Simulation summary

β-Si3N4(0001) with 6.0 OH and 6.0 NH per nm², band of the Si-O stretch of OH bonded to Si (3 modes per cell) at the reacting site before the step O-H* + HfCl4 → O-HfCl3* + HCl, 1.5 nm² cell by HSE06-D3(BJ) -> mean bond length ⟨r⟩ of the stretching bonds 1.629 Å
inward diffusion of P at the TiN(100) surface, 1.4 P per nm², inward diffusion, most stable site on the surface to most stable site at 2.15–4.3 Å depth by RPBE + harmonic transition-state theory on rescaled rev-vdW-DF2 geometries and vibrations (remark: not checked against measurements; the saddle leads to a state with a displaced host atom) -> decadic logarithm of the 200 °C rate coefficient in s⁻¹ -81.7, decadic logarithm of the 300 °C rate coefficient in s⁻¹ -65.4, decadic logarithm of the 400 °C rate coefficient in s⁻¹ -53.9
Ag (space group Fm-3m), point defect Ca_{Ag} by optB86b-vdW on r²SCAN geometries (remark: not checked against measurements) -> solution energy of Ca relative to bulk Ca -0.73 eV
(Ga + W)-doped rutile TiO2 (16-f.u. cell, Ti sites substituted with 2 Ga and 1 W), energetically lowest arrangement found, zero-stress geometry, Fmm2, a_rutile ≤ b_rutile (ideal rutile cell) by DFT (PBEsol) (remark: not checked against measurements; undoped rutile TiO2 comes out much too soft; includes local shifts around the defects) -> mean polar displacement Δ_Ti along a 0.000 Å, mean Ti polar displacement along the b axis 0.000 Å, average Ti polar off-centering along c 0.020 Å
a-InGaO (In:Ga = 1:2), O atom (bonded to 1 In and 2 Ga; 2.52 Å from the defect) at an O vacancy holding one H (charge -1; as H on metal; the missing O was bonded to 2 In and 1 Ga; nearest metals In at 1.9 Å, In at 1.9 Å, Ga at 1.9 Å, In at 3.3 Å and Ga at 3.5 Å) by HSE06 on r²SCAN geometries (remark: such values missed their lab check; a learned potential made the glass; metals trap two of the electrons, and in HSE06 such forms are almost never as stable as charge +1) -> electric quadrupole coupling constant C_Q of the O-17 nucleus 6.23 MHz
NbN (space group P-6m2), solute Sn atoms, chemical-potential range limited by precipitation of the pure elements or by vacancies forming spontaneously, without other compounds as competing phases by PBEsol on r²SCAN geometries (remark: the same calculation in r2SCAN missed its lab check) -> Q (V_Nb mechanism, equilibrium, Nb-rich, from the most stable site) 6.58 eV, activation energy for Nb-vacancy-mediated diffusion at equilibrium under N-rich conditions, referenced to the most stable site 3.92 eV
Ta(110) with 0.8 Cl per nm² on its terrace, etch step *TaOCl2 + *Cl → TaOCl3(g) (the Ta is an adatom, and takes Cl from the terrace), 1.23 nm² cell by r²SCAN+rVV10 (remark: not checked against measurements) -> E_rxn to the isolated products 5.44 eV, reaction energy with the products still adsorbed 0.61 eV, reaction energy of the product desorption step 4.83 eV, reaction energy to the most stable adsorbed product state found 0.46 eV, energy cost of releasing the gaseous product from its lowest adsorbed form found 4.98 eV
3C-SiC (space group F-43m), Mn on Si's site, 3C polytype, charge -1, spin 2, about Cs symmetry, nucleus: C with 3 Si at 1.82 to 1.86 Å and 1 Mn at 2.01 Å, 2.01 Å from the atom with the most spin, mean of 2 alike by r²SCAN on HSE06 geometries (remark: in a test radical the isotropic part was over 25% off the all-electron value) -> ¹³C isotropic hyperfine parameter a_iso -7.82 MHz, b(¹³C) (where A∥ = a + 2b) -1.22 MHz
α-cristobalite SiO2(101) with 4.9 single silanols per nm², reaction O-AlMe2* + tBuOH → O-AlMe(OtBu)* + CH4 (co-reactant's ligand exchange; following O-H* + AlMe3 → O-AlMe2* + CH4; the grafted Al is bonded to one O and one OH of the surface), 1.63 nm² cell by r²SCAN+rVV10 -> zero-point vibrational energy (ZPVE) correction to the barrier from the adsorbed state -0.13 eV, ZPE(TS) − ZPE(separated reactants) -0.15 eV, vibrational zero-point contribution to the adsorption energy ΔE_ads in the pre-reaction complex -0.02 eV, vibrational zero-point energy of the separated products relative to the separated reactants -0.07 eV
Ti5Si3 (space group P63/mcm), vacancy-assisted Rh migration, occupying the Ti lattice site, associated with a missing Ti atom by r2SCAN meta-GGA (remark: this method missed its lab check) -> activation energy for diffusion with a frozen-in vacancy concentration 2.58 eV
amorphous In-Zn oxide (In:Zn = 1:3), O atom (bonded to 1 In and 3 Zn; 3.48 Å from the defect) at an O vacancy holding one H (charge +1; as H on metal; the missing O was bonded to 1 In and 3 Zn; nearest metals In at 1.8 Å, Zn at 2.1 Å, Zn at 2.2 Å, Zn at 2.2 Å and In at 3.3 Å) by HSE06 on r²SCAN geometries (remark: such values missed their lab check; a learned potential made the glass) -> electric quadrupole coupling constant C_Q of the O-17 nucleus -2.58 MHz
gas-phase protolysis Ru(acac)2(CO)2 + CH3CH(CH3)OH → Ru(CH3CH(CH3)O)(acac)(CO)2 + Hacac, Hacac: acetylacetone (enol), acac: acetylacetonate by ωB97X-D3(BJ) -> length of the newly formed Ru–O bond in the first product 1.92 Å, Ru–O Mayer bond order in the first product (new bond) 0.88, q_Ru (Hirshfeld, product 1) 0.50 e, H-O distance (new bond, second product) 1.01 Å, Mayer bond order between the newly bonded H and O atoms in the second product 0.86
acid dissociation [La(C2HO4)(H2O)7]²⁺ ⇌ [La(C2O4)(H2O)6]⁺ + H2O + H⁺ in water, ligand, in any protonation state: oxalate by ωB97M-V/SMD//B3LYP-D4 with 12 explicit outer waters (remark: this method missed its lab check; the method's mean absolute error on like measurements is 1.6 log units) -> acid dissociation exponent at 25 °C 0.2, standard-state reaction Gibbs free energy (25 °C) 0.9 kJ mol⁻¹
(Sc, H)-codoped HfO2 in the antipolar Pbca structure (3.12% cation and 1.56% anion substitution, respectively), fully relaxed, single Hf31ScO63H SQS by HSE06 on r²SCAN+rVV10 geometries (remark: not checked against measurements) -> calculated Eg (counting any defect levels) 5.91 eV
amorphous Ga-Zn oxide (Ga:Zn = 1:1), O atom (bonded to 1 Ga and 2 Zn; 3.87 Å from the defect) at an O vacancy holding two H (charge +2; as one H on metal and a hydroxyl; the missing O was bonded to 2 Ga and 1 Zn; nearest metals Ga at 1.7 Å, Ga at 1.9 Å, Zn at 2.3 Å, Zn at 2.7 Å and Ga at 3.4 Å) by LAK on r²SCAN geometries (remark: such values missed their lab check; a learned potential made the glass) -> electric quadrupole coupling constant C_Q of the O-17 nucleus 4.64 MHz
HfO2 in the amorphous state, reaction Hf-O + H2S → Hf-SH + H-O of one molecule with one Hf-O bond, single typical site: bond length 2.01 Å, Hf under attack with 5 O neighbors, departing O with 3 Hf neighbors and angles to the bond of 104° and 137° by r²SCAN+rVV10 (remark: a learned potential made the glass; other bonds change too; the attacked bond doesn't fully break) -> zero-point energy (ZPE) contribution to the transition state energy, referenced to the isolated molecule and the empty glass 0.09 eV, zero-point energy correction to the reaction energy (relative to the free gas and the empty glass) 0.20 eV
SiHMe3 adsorbed on bare rutile TiO2(110), intact molecule, surface coverage 0.87 nm^-2 by r²SCAN+rVV10 (remark: at best metastable, as a reacted form is lower in r2SCAN+rVV10) -> net charge of the adsorbed species by Bader partitioning 0.08 e, adsorption-induced vacuum level shift -0.74 eV
a-GaZnO (Ga:Zn = 1:5), Zn atom (neighbours O at 1.94, 1.95 and 1.97 Å; H at 1.79 Å; nearest metal Zn at 3.04 Å; 1.79 Å from the defect) at an O vacancy holding one H (charge 0; as H on metal; the missing O was bonded to 1 Ga and 3 Zn; nearest metals Zn at 1.6 Å, Ga at 1.9 Å, Zn at 2.3 Å, Zn at 2.3 Å and Ga at 3.2 Å) by LAK on r²SCAN geometries (remark: not checked against measurements; a learned potential made the glass; it may ionize in a larger cell; the isotropic part lacks core polarization; this form is never the stable one in HSE06) -> isotropic ⁶⁷Zn hyperfine coupling constant 31.2 MHz, smallest-magnitude principal value of the ⁶⁷Zn hyperfine tensor 27.0 MHz, intermediate-magnitude ⁶⁷Zn A-tensor principal component 28.5 MHz, ⁶⁷Zn HFC tensor principal value of greatest magnitude 38.2 MHz
O2 interstitial in amorphous In-Zn oxide with a cation ratio of In:Zn = 1:5, average over void-adjacent sites, EF = EC, referenced to gas-phase O2 by HISS (remark: a learned potential made the glass; not checked against measurements, and a related check on crystals missed; without dispersion) -> charged-state formation energy (q = 0) 1.61 eV
N-on-O substitution close to the Al2O3/Al0.25Ga0.75N(0001) heterointerface, 1.0 Å inside the amorphous Al2O3 from interface 1, where it meets the Ga face (0001) of Al0.25Ga0.75N, site with bonds to 2 Al and 1 Ga by HSE06 hybrid DFT (remark: one site in one model; one charge is only metastable; the glass itself may hold the carrier; the defect moves or rebonds away from this site; includes a wider rearrangement of the stack; not converged with the cell's size; this method missed its lab check) -> (+5/+4) charge transition level above the VBM of Al0.25Ga0.75N -0.09 eV, EC − Et (+5/+4, Al0.25Ga0.75N) 3.81 eV, (+5/+4) charge transition level above the VBM of amorphous Al2O3 0.22 eV, separation between the amorphous Al2O3 conduction-band edge and the +5/+4 trap level, EC − Et 5.22 eV
amorphous In-Zn oxide (In:Zn = 1:2), O atom (bonded to 2 In and 2 Zn; 3.23 Å from the defect) at an O vacancy holding two H (charge 0; as two H on metals; the missing O was bonded to 2 In and 2 Zn; nearest metals In at 2.1 Å, Zn at 2.2 Å, Zn at 2.4 Å, In at 2.8 Å and Zn at 3.0 Å) by HSE06 on r²SCAN geometries (remark: such values missed their lab check; a learned potential made the glass; includes a lasting rearrangement of the glass) -> electric quadrupole coupling constant C_Q of the O-17 nucleus 2.15 MHz
CH3 at the Al-terminated (100) surface of RuAl precovered by 2.5 acac per nm², 1.61 nm² cell, acac: acetylacetonate by r²SCAN+rVV10//rev-vdW-DF2 (remark: the same calculation in rev-vdW-DF2 missed its lab check on clean surfaces) -> Ead (negative = bound) -2.11 eV
dissociation step *CH3N(C)CHCO → *CH3N(C)CH + *CO on the (0001) facet of Co by RPBE//rev-vdW-DF2 -> ETS − EIS, with the adsorbed reactant as initial state 0.71 eV
HfSiO4 (space group I41/amd), La on Hf's site next to a vacancy of O, charge +2, spin 1/2, about C1 symmetry, nucleus: Si with 4 O at 1.60 to 1.65 Å, 1.65 Å from the atom with the most spin by PBEsol on HSE06 geometries (remark: the defect's images may have set the spin's place; the isotropic part lacks core polarization) -> isotropic hyperfine constant a(²⁹Si) 19.7 MHz, anisotropic part b of the silicon-29 hyperfine interaction (where A∥ = a + 2b) -0.65 MHz
Si(100)-(2×1), with one OH and one H on each dimer, and every OH on the same side of the row, Cl atom (bonded to Nb; Cl-Nb 2.27 Å) of intact adsorbed NbCl5, coverage 0.85 per nm² by r²SCAN ΔSCF on r²SCAN+rVV10 geometries (remark: not checked against measurements; the surface is metastable, as it has a lower form; less sure, as electrons probably drifted into a level that the hole pulls down) -> Cl 2p3/2 core-electron binding-energy shift relative to molecular NbCl5 in the gas phase, Cl bound to Nb, mean over 5 atoms -2.10 eV, final-state (screening) contribution to the Cl 2p3/2 binding-energy shift relative to Cl bonded to Nb in gaseous NbCl5, averaged over 5 such atoms -1.53 eV
CaF2 (space group Fm-3m), vacancy of F next to a vacancy of F, in its lowest form at each charge by r2SCAN meta-GGA (remark: the supercell may bias an open shell's anisotropy; not checked against measurements) -> minimum eigenvalue of the elastic dipole tensor P(q = +1), electron chemical potential at the VBM (positive for a defect that expands the host) 0.8 eV, intermediate principal value of the elastic dipole tensor (positive = expansive) for charge state +1, Fermi level at the VBM 0.9 eV, largest principal elastic dipole component, q = +1, Fermi level referenced to and set at the VBM (positive sign for lattice dilation) 1.2 eV
alpha-Al2O3 (space group R-3c), C_{O}-Zn_{Al} pair, charge-state-specific ground-state geometry by DD-r²SCAN (remark: not checked against measurements) -> relaxation volume (charge state +1, electron reservoir at the VBM) 8.6 Å3, Ω_rel for q = +1 with EF at the conduction-band minimum 16.7 Å3, linear strain dependence of the formation energy under in-plane biaxial tension on (001), defect charge +1, Fermi level pinned at the valence band edge -242 meV/%, dE_f/dε for uniaxial stress ∥ [100] (ε > 0 in tension, q = +1, EF = E_VBM, min. over orientations) -206 meV/%, max. dE_f/dε over orientations (uniaxial stress ∥ [100], tensile ε > 0, q = +1, EF = E_VBM) -5 meV/%
the product complex of the gas-phase ligand exchange Sn(CH3)4 + AlCl3 → Sn(CH3)3Cl + Al(CH3)Cl2, singlet by ωB97X-D3(BJ) -> entropy change from the isolated reactants at 298 K and 1 bar -143.0 J/(mol K), Hirshfeld partial charge summed over the first reactant's atoms 0.17 e
cubic ZnTe, point defect Sn_{Te}, q = -2, n_def = 1 × 10²⁰ cm⁻³, no scattering by free carriers by r²SCAN + T-matrix and Boltzmann transport (remark: this method missed its lab check on dopants that give free carriers; the change in the bonds probably reaches beyond the atoms calculated) -> average phonon-defect scattering rate at 0.5 THz due to the mass difference only 0.00044 ns⁻¹, average phonon-defect scattering rate at 1 THz due to the mass difference only 0.011 ns⁻¹, average phonon-defect scattering rate at 1.5 THz due to the mass difference only 0.12 ns⁻¹, average phonon-defect scattering rate at 2 THz due to the mass difference only 0.18 ns⁻¹
bare a-InGaZnO4 surface, recoil ejection of O from the surface, outward kick perpendicular to the surface on the O atom (1 O-Zn plus 2 O-Ga surface bonds, 0.90 Å below the top atom), 1.16 nm² supercell at 0 K, one trajectory after 8.014 eV recoil by r²SCAN molecular dynamics (remark: a learned potential made the glass) -> maximum restoring force F_max on O 5.59 eV/Å, outward normal displacement of O at peak force 1.16 Å, zenith angle of the direction of travel as the ejected O clears the surface 12 deg, in-plane kinetic energy of O on leaving the surface 0.02 eV, E_kin of the slab at the instant the ejected O clears the surface 0.51 eV, largest slab-atom displacement at the moment the ejected O comes clear 0.38 Å
wurtzite GaN (space group P63mc), Li on Ga's site next to Mg on Ga's site, net spin 2 μB at charge -1 and 1 μB at charge -2 by HSE06 hybrid DFT (remark: the pair isn't bound at some charges; from an extrapolated curve; such values missed their lab check) -> Franck–Condon shift dFC in charge state -1, from the geometry of charge state -2 0.56 eV, Huang–Rhys S of the final charge state -1 after a vertical transition at the geometry of charge state -2 13
bixbyite In2O3 (space group Ia-3), Mo_{In}-v_{In} pair, first In site 6-coordinate by O, mean 2.19 Å, second In site 6-coordinate by O, mean 2.19 Å, spin-only moments 1 μB (charge +3) and 0 μB (charge +2) by DD-r²SCAN (remark: one charge is never the lowest (negative U); the host also self-traps holes; from an extrapolated curve; such barriers missed their lab check, and real ones can be far lower) -> hole capture barrier Eb (classical, CCD, initial charge state q = +2) 0.03 eV